{"formula": "perovskite BaTiO3 with 1 Zn substituting for Ti and 1 O vacancy per 8 formula units", "case": "minimum-energy configuration among those sampled, fully optimized, Cm symmetry, a ≤ b ≤ c in pseudocubic notation", "xc": "r²SCAN+rVV10", "remark": "this method missed its lab check; the cell is polar, so this may be a frozen ferroelectric's response", "soft phonon frequency for polarization along a [1/cm]": 132, "soft-mode frequency (E ∥ b) [1/cm]": 132, "frequency of the soft mode polarized along c [1/cm]": 162, "fraction of the a-axis ionic permittivity due to the soft mode": 0.21, "relative weight of the soft mode in the phonon part of the permittivity (E ∥ b)": 0.21, "Δε_soft/ε_ion along c": 0.11}
{"formula": "perovskite-type NaTaO3", "case": "pseudomorphic (111) layer, equibiaxial strain -2%, crystal symmetry P21/c, pseudocubic axis convention a ≤ b ≤ c", "xc": "r²SCAN+rVV10", "remark": "this method missed its lab check; its force constants are noisier than usual; r2SCAN+rVV10 missed a lab check of how strain shifts anatase's soft mode; the soft mode is very sensitive to the pseudopotentials", "soft phonon frequency for polarization along a [1/cm]": 137, "soft-mode frequency (E ∥ b) [1/cm]": 113, "frequency of the soft mode polarized along c [1/cm]": 113, "fraction of the a-axis ionic permittivity due to the soft mode": 0.82, "relative weight of the soft mode in the phonon part of the permittivity (E ∥ b)": 0.43, "Δε_soft/ε_ion along c": 0.43}